{"formula": "ordered Hf0.75Zr0.25N", "sg": "R-3m", "case": "+1% equibiaxial strain in (10-10)", "xc": "SevenNet-l3i5 (machine-learned potential)", "elastic strain energy [meV atom⁻¹]": 3.007, "average in-plane stress (σ_xx + σ_yy)/2 (tensile > 0) [GPa]": 4.046}